Calculated properties

Q: What does DFT-PBEsol give for the (310) facet of Sc3SnB (#221)?
A: The γ_surf is 1.74 J m⁻².

Q: What does DFT (r2SCAN) give for GaSbO4 (gallium antimonate) (#65)?
A: The formation energy from the elements is -1.78 eV/atom.

Q: What does r2SCAN, Reuss's bound at 300 K give for MgBeO2 (#122)?
A: The B_R (300 K, r2SCAN) is 155.1 GPa.

Task: estimate the r2SCAN+D3 result for the (211) facet of Sr2TiTaO6 (#87).
Answer: γ_surf 1.70 J m⁻²